Computed values

| formula | space group | system | theory | work function [eV] |
|---|---|---|---|---|
| V2Cl(001) surface | C222, No. 21 | 17.2 Å thick layer | DFT-PBE | 4.52 |
| SnHfS2Se2 | - | Sb-for-Sn substitution (SbSn) in a sheet, with 16.7% antimony | rev-vdW-DF2 | 6.40 |